Simulation summary

Within DFT-LDA, monoclinic Hf0.5Zr0.5O2 (P21/c) alloyed with Si at 6.25% of the metal sites (coherent with the (001) plane of the polar phase at -2% biaxial strain, in its own most stable orientation, one SQS supercell (Hf15Zr15Si2O64)) (remark: not checked against measurements; the monoclinic phase is strongly distorted) is found to have a calculated VBM–CBM gap (counting any defect levels) of 4.00 eV.